First-principles data

tetragonal ordered HfSn0.5Si0.5O4 in I-4m2, No. 119; DFT (PBEsol); calculated smallest direct gap 3.521 eV